DFT results

compound; symmetry; theory; Ca 3d projected DOS at the Fermi level (states/eV per Ca atom); Ag 4d projected DOS at the Fermi level (states/eV per Ag atom); In 5s projected DOS at the Fermi level (states/eV per In atom); In 5p projected DOS at the Fermi level (states/eV per In atom)
In₄Ag₂Ca₃; No. 12; r2SCAN; 0.33; 0.042; 0.026; 0.49